First-principles data

intermediate complex in the ligand exchange TaH(CH₃)₃Cl + BH₃ → TaH₂(CH₃)₃ + BH₂Cl in the gas phase, spin multiplicity 1, containing both the breaking and the forming bonds / ωB97X-D3(BJ) / Ta–Cl separation for the bond that undergoes scission in the reaction: 2.62 Å / tantalum-chlorine bond order from Mayer analysis for the bond that the reaction breaks: 0.41 / B–H separation for the bond that undergoes scission in the reaction: 1.26 Å / boron-hydrogen bond order from Mayer analysis for the bond that the reaction breaks: 0.66 / r_Ta–H (bond formed during the reaction): 2.03 Å / Ta-H Mayer bond order (bond formed by the reaction): 0.30
zircon-type ZrSiO₄, indium interstitial defect (Inᵢ), in the energetically most favorable arrangement on its migration route / r2SCAN (remark: a rival form or path lies close; not checked against measurements) / P_min (q = +3, EF at VBM), lowest principal value of the elastic dipole tensor Pij (P > 0 for expansion): 20.7 eV / intermediate principal value of the elastic dipole tensor (positive = expansive) for charge state +3, Fermi level at the VBM: 23.9 eV / P1 in the +3 charge state for EF = Ev (elastic dipole principal values ordered P1 ≥ P2 ≥ P3, positive for dilatation of the crystal): 35.6 eV
reaction Ni(CH2CHCH2)(Cp)* → Ni(CH2CCH2)(Cp)* + H* on Si-terminated NiSi2(111) precovered with 5.2 H per nm², A = 1.15 nm² / harmonic transition-state theory on rev-vdW-DF2 (remark: this method missed its lab check on clean surfaces' barriers; the saddle is mainly another motion than the bond's breaking; may be too fast, as any rise to the separated fragments isn't counted) / log10 k_fwd (s⁻¹) at 200 °C: 0.2 / log10 k_fwd (s⁻¹) at 300 °C: 2.4 / log10 k_fwd (s⁻¹) at 400 °C: 4.0 / log10(reaction probability per collision from the gas) at 300 °C, site blocking by the layer ignored: -3.0
Ga on Hf's site near the interface of amorphous HfO2 on amorphous InGaZn4O7, 0.7 Å into the amorphous HfO2 from interface 1, at a site bonded to 5 O / r2SCAN (remark: one site in one model; a metastable level in HSE06; the glass itself may hold the carrier; involves a charge at which the stack's own anions bond to each other; the same calculation in HSE06 missed its lab check) / (+1/0) charge transition level above the a-InGaZn₄O₇ VBM: 0.35 eV
sublimation Li2(C10H18N3)2(s) → Li2(C10H18N3)2(g) (C10H18N3 has SMILES CN(C)Cc1ccc(CN(C)C)[n-]1), molecular solid, P21/c, 4 f.u. per primitive cell / r²SCAN+rVV10//rev-vdW-DF2 (remark: the same calculation in rev-vdW-DF2 missed its lab check on differences between like compounds) / sublimation energy excluding zero-point and thermal contributions: 141.1 kJ mol⁻¹ / enthalpy of sublimation at 298 K, estimated as the static sublimation energy minus 2RT: 136.2 kJ mol⁻¹
an O vacancy near the interface of amorphous HfO2 on amorphous SiO2 (model 2), 1.2 Å into the amorphous SiO2 from interface 1, total charge 0, reaction: Si-Si + HF → Si-F + H-Si / HISS + transition-state theory with a kT/h prefactor (remark: one path at one site in one model; an end point may not be fully relaxed; may include a change elsewhere in the stack; the reactants have a lower arrangement; not checked against measurements) / log10 of the ZPE-corrected forward rate constant in s⁻¹ at 125 °C: -7.8 / log10 of the ZPE-corrected forward rate constant in s⁻¹ at 400 °C: 0.9
Si₂H₆* + Cl* → SiH₃SiH₂* + HCl* on Si-terminated CoSi₂(111) with a Cl precoverage of 9.0 per nm², A = 1.12 nm² / harmonic transition-state theory on r²SCAN+rVV10//rev-vdW-DF2 (remark: the same calculation in rev-vdW-DF2 missed its lab check on clean surfaces' barriers; the surface itself rearranges; the layer rearranges into a higher form than its reference, and a lower one may exist; an adsorbed state may be short-lived; the barrier may be too high, as the path starts above the reactants' lowest state; may include a further rebuilding of the surface) / common logarithm of the rate constant of the back reaction in s⁻¹ per site, at 300 °C and unit coverages: -6.3
hydroxylated hexagonal La₂O₃(0001) with a surface OH concentration of 10.0 × 10¹⁴ cm⁻², C atom (in C6H18N3Ta; bonded to 3 H and N; one of 6 alike) of the adsorbed product of the step O-H* + O-Ta(NMe2)4* → (O)2Ta(NMe2)3* + HNMe2 (earlier: Ta(NMe2)5 binds at O-H and loses NMe2 as HNMe2), surface coverage 0.83 nm⁻² / PBEsol ΔSCF on r²SCAN+rVV10 geometries (remark: its lab check passed, but had no case like this; one of several forms of this termination; the surface is metastable, as it has a lower form; the product may have lower forms; a little less sure, as it converged slowly) / BE(C 1s) relative to E_vac of the surface prior to adsorption (single-line experimental calibration): 289.03 eV
Si-O bond breaking in Si(C₂H₅)(CH₃)₂-OSiH₃ by water attack in aqueous solution, as a cluster model of a silylated oxide or low-k film, in neat water with 3 additional explicit waters, direct route without adduct formation / r²SCAN-D4/SMD//B3LYP-D4 (remark: this method missed its lab check) / maximum Gibbs energy rise from the reactants or any minimum to a later transition state at 25 °C: 132.7 kJ mol⁻¹ / log10 of the per-bond transition state theory rate in s⁻¹ at 25 °C in pure H2O: -10.5
underdense amorphous InGaZnO₄ of density 4.75 g/cm³, O atom (neighbours Ga at 1.90 Å (which has 3 O), In at 2.21 Å (6 O), In at 2.23 Å (5 O), Zn at 2.35 Å (4 O); 2.82 Å from the defect) at an O vacancy holding one H (charge 0; as H on metal; the missing O was bonded to 2 In, 1 Ga and 1 Zn; nearest metals In at 1.9 Å, In at 2.5 Å, Zn at 2.6 Å, Ga at 2.9 Å and Zn at 3.4 Å) / HSE06 on r²SCAN geometries (remark: a learned potential made the glass; it may ionize in a larger cell; this form is never the stable one in HSE06) / local s spin magnetization inside the PAW sphere: 0.013 electrons / p component of the local spin magnetization in the PAW sphere: 0.056 electrons
β-ZrF₄(100) with one added ZrF₄ unit, reaction Zr(OCH3)2* + F* + CH3OH(g) → Zr(OCH3)3* + HF(g) at the added Zr atom (originally bonded to 6 F), cell area 1.54 nm² / HSE06-D3(BJ)//r²SCAN+rVV10 (remark: not checked against measurements) / reaction energy of ligand uptake: 0.01 eV
bilayer of BiTeBr (Br-Bi-Te from the bottom) on BiTeBr (Te-Bi-Br from the bottom) in AbC AbC stacking, anion positions in capital letters, lowest atomic plane first / optB86b-vdW (remark: not checked against measurements) / interlayer shear phonon frequency with the layers treated as rigid: 12.3 1/cm / interlayer breathing mode frequency in the rigid-layer approximation: 21.5 1/cm
NiCp2 adsorbed on bare Mo(110), coverage 0.89 per nm², intact / r²SCAN+rVV10 (remark: partly dissociated, with a bond stretched by over 18%; at best metastable, as a reacted form is lower in r2SCAN+rVV10) / Bader charge on the adsorbate (net, positive for electron loss): -2.15 e
AlMe2(OiPr) adsorbed on bare TiN(111), ending in Ti, coverage 1.08 per nm², reacted: split into AlC5H12O (on Ti) and H (on Ti), 1 C-H bond opened / rev-vdW-DF2 (remark: the same calculation in r2SCAN+rVV10 missed its lab check; counts from the monomer, though the vapour can be largely dimers; other products may be lower) / adsorption energy of the reacted state relative to the gas-phase molecule (negative if exothermic): -5.00 eV
low-cristobalite SiO₂(101) (single-silanol coverage: 4.9 nm⁻²), band of the umbrella of CH3 bonded to Al (4 modes per cell) at the reacting site after the step O-SiMe3* + Al2Me6 → O-Al2Me5* + SiMe4 (earlier: SiMe3(NMe2) binds at O-H and loses NMe2 as HNMe2), simulation cell of 1.6 nm² / PBEsol (remark: not checked against measurements; the product may have lower forms; rough, from few k-points) / integrated IR absorption intensity per cell, summed over both in-plane polarisations: 160 km/mol
pristine Rh(111) slab, band of the rock of CH3 bonded to In (the 3rd highest in wavenumber of 3 such; 2 modes per cell) at the reacting site after the step InMe3 → InMe2* + Me*, simulation cell of 1.0 nm² / rev-vdW-DF2 (remark: such values missed their lab check in r2SCAN+rVV10; the product may have lower forms) / intensity-weighted harmonic frequency ΣI_iω_i/ΣI_i: 618 1/cm
Si dangling bond back-bonded to three N atoms near the SiO₂/Si₃N₄ interface, 2.0 Å into the amorphous Si3N4 from interface 1, total charge +1, reaction: Si-H → bare Si + H on a nearby anion / HSE06 (remark: one path at one site in one model; may include a change elsewhere in the stack; not checked against measurements) / energy of the transition state relative to the neutral passivated site alone and a hole at the valence edge of amorphous Si3N4: 1.96 eV / energy of the final state relative to the neutral passivated site alone and a hole at the valence edge of amorphous Si3N4: 1.23 eV
reaction ZrCp2Cl2* + AlI3* → ZrCp2Cl* + AlClI3* on Al-terminated D023-ZrAl3(110) / harmonic transition-state theory on r²SCAN+rVV10//rev-vdW-DF2 (remark: the same calculation in rev-vdW-DF2 missed its lab check on barriers; a lower minimum lies just before the saddle; only an estimate, as no saddle converged; further bonds break past the saddle) / log10 of the forward rate constant in site⁻¹ s⁻¹ at 200 °C and unit coverages: 6.5 / log10 of the forward rate constant in site⁻¹ s⁻¹ at 300 °C and unit coverages: 7.7 / log10 of the forward rate constant in site⁻¹ s⁻¹ at 400 °C and unit coverages: 8.6
BN (F-43m), Ca on B's site, with the pure elements as reservoirs / r²SCAN with HSE06 band edges (remark: not converged with the cell's size; not checked against measurements) / formation energy ΔEf with the Fermi level at the center of the bandgap: 10.20 eV / defect charge state q (EF at midgap): -1 e
gas-phase ligand exchange between Ga(C₂H₅)₂(CH₃) and Al(CH₃)₃ to form Ga(C₂H₅)(CH₃)₂ and Al(C₂H₅)(CH₃)₂ / collision-limit rate theory on r²SCAN-D4//ωB97X-D3(BJ) (remark: not checked against measurements; no saddle was found, and the real rate may be far lower) / log10 of an upper limit on the rate constant (cm³ molecule⁻¹ s⁻¹) at 100 °C in the high-pressure limit: -9.6 / log10 of an upper limit on the rate constant (cm³ molecule⁻¹ s⁻¹) at 200 °C in the high-pressure limit: -9.6 / log10 of an upper limit on the rate constant (cm³ molecule⁻¹ s⁻¹) at 300 °C in the high-pressure limit: -9.5 / log10 of an upper limit on the rate constant (cm³ molecule⁻¹ s⁻¹) at 400 °C in the high-pressure limit: -9.5
HNEt2 adsorbed on Ir(111), with a quarter layer of O in fcc hollows (2×2), molecularly adsorbed at 0.98 per nm² / r²SCAN+rVV10 / E_def(surface): 0.22 eV / distortion energy of the adsorbate, E_dist,ads: 0.20 eV / interaction energy of adsorbate and substrate frozen in their adsorbed geometries: -2.23 eV / non-local van der Waals contribution to the adsorption energy: -0.59 eV
non-crystalline In-Zn oxide of metal composition In:Zn = 5:1, In atom (bonded to 4 O; 3.77 Å from the defect) at interstitial H (charge +1; as a hydroxyl; nearest metals Zn at 2.3 Å, In at 2.4 Å, In at 2.4 Å, In at 2.6 Å and In at 3.7 Å) / r2SCAN (remark: not checked against measurements; a learned potential made the glass; without the cell's charged background, about 0.2 eV higher per unit of positive charge; with the core hole its sign may differ) / initial-state indium 1s core-electron binding energy minus its mean value in the film without defects: 0.25 eV / ΔEB(In 1s, initial state) with respect to the same site in the defect-free cell: 0.07 eV
bilayer of H-WSTe (S-W-Te from the bottom) on H-WSTe (Te-W-S from the bottom) in AbA CbC stacking, anion positions in capital letters, lowest atomic plane first / LDA (remark: not checked against measurements) / relative energy with respect to AbA BaB stacking: -1.13 meV per unit cell / vdW gap d_vdW (atomic plane to atomic plane): 2.790 Å / interlayer shear phonon frequency with the layers treated as rigid: 17.4 1/cm / interlayer breathing mode frequency in the rigid-layer approximation: 24.5 1/cm
reaction Cu(acac)2(g) + 2/3 NH3(g) → Cu(s) + 2 CH3CCH(g) + 2 CH2CO(g) + 1/3 N2(g) + 2 H2O(g), acac: acetylacetonate / optB88-vdW//rev-vdW-DF2 (remark: this method missed its lab check, putting depositions too far uphill) / reaction energy (electronic): 6.10 eV / reaction free energy at 200 °C with each gas at 1 bar: 1.90 eV / reaction free energy at 300 °C with each gas at 1 bar: 1.13 eV / reaction free energy at 400 °C with each gas at 1 bar: 0.36 eV